| formula | space group | theory | remark | ΔHf [eV/atom] |
|---|---|---|---|---|
| Cr₂TaMoC₄ | Pmm2, no. 25 | r²SCAN | - | -0.01 |
| HfZrTiSe₆ | P312, no. 149 | PET-OMat-S (machine-learned potential) | doubtful: it includes the strain energy of another functional's geometry | -1.25 |